Compound & Symmetry & Case & Method & Result \\
\hline
MgHg2Zn2Te5 & R3m & R3m-type order, 36% pairs of dissimilar atoms & DFT (PBEsol) & cell volume per atom 31.7 A^3/atom \\
Fe5PtPdNi & Immm & - & GAM & magnetization M 1.98 Bohr magnetons per atom \\